First-principles data

One N2 molecule in borosilicate glass (Si$_{30}$B$_{8}$O$_{72}$ model, Si:B = 15:4) (at one cell's bottleneck, in a ring of 6 Si, 2 B and 8 O atoms, centred 2.04 Å from the nearest atom of the undisturbed glass, closest contact N to O 2.47 Å) was studied in r2SCAN+rVV10 (remark: not checked against measurements; the glass is a bond-switching model), where its E$_{TS}$ − E$_{gas}$ for permeation (TS: highest point of the easiest path through the glass, gas: free-gas reference state) equals 1.04 eV, its diffusion energy barrier ΔE$_{diff}$ (top of the easiest pathway through the glass, with the lowest-energy site as zero) equals 1.32 eV and its zero-point energy (ZPE) correction to the energy barrier for permeation equals 0.06 eV. Within r2SCAN+rVV10, one NO molecule in amorphous SiO2 of ordinary density, built by bond switching (at one cell's bottleneck, centred 2.48 Å from the nearest atom of the undisturbed glass, closest contact O to O 2.63 Å) (remark: not checked against measurements; the glass is a bond-switching model; the search can miss sites where the gas takes an electron or reacts) is found to have an E$_{TS}$ − E$_{gas}$ for permeation (TS: highest point of the easiest path through the glass, gas: free-gas reference state) of 0.04 eV, a diffusion energy barrier ΔE$_{diff}$ (top of the easiest pathway through the glass, with the lowest-energy site as zero) of 0.39 eV and a zero-point energy (ZPE) correction to the energy barrier for permeation of 0.03 eV.